DFT results

Formula  Space group  Functional  Remark  Enthalpy of mixing ΔH_mix from the R3m end members SnSi4C5 and TiSi4C5 [meV per atom]
C10 Si8 Sn1 Ti1  #160  r2SCAN+rVV10+SOC  doubtful: the cell and its end members may not have kept one structure  3.844